Crystal; System; Method; r(Si–O_leaving) [angstrom]; Magnitude of the imaginary wavenumber [1/cm]; Length of the forming Si–F bond [angstrom]; Angle between the incoming and leaving groups at the reaction center [degrees]
TS1 for Si–O cleavage by HF in the SiO₂ cluster model SiF₃-OSiH₃ in aqueous solution; "2 further explicit waters, etchant at 1 mol/L, associative path; at this point: Si-F forms and H transfer"; B3LYP-D4/C-PCM; 1.597; 254; 2.275; 82